{"compound": "La₂I₃Br₃", "space_group": "P6̄", "system": "-1% (112̄0) biaxial strain", "method": "DFT-PBEsol", "electron effective mass [m_e]": 1.61}
{"compound": "zinc metasilicate", "space_group": "C2/m", "method": "DFT (LDA)", "electron effective mass [m_e]": 0.35}
{"compound": "ScSbSeTe₂", "system": "2D sheet, biaxial strain ε∥ = +2%", "method": "GLLB-SC", "electron effective mass [m_e]": 0.33}
{"compound": "ZnAu₂O₄", "space_group": "I4₁/amd", "method": "revPBE+D3(BJ)", "electron effective mass [m_e]": 1.11}
{"compound": "MoWO₆", "space_group": "Cmm2", "system": "uniaxial strain ε = -1% along [100]", "method": "DFT-PBE", "remark": "doubtful", "electron effective mass [m_e]": 0.41}
{"compound": "cadmium metastannate", "space_group": "R32", "method": "DFT-PBEsol", "electron effective mass [m_e]": 0.15}
{"compound": "Al₂Ga₂PAs₃", "space_group": "Cm", "method": "DFT-PBEsol", "electron effective mass [m_e]": 0.09}
{"compound": "AlH3", "space_group": "R-3c", "system": "+1% uniaxial strain along [0001]", "method": "DFT-r2SCAN", "electron effective mass [m_e]": 0.33}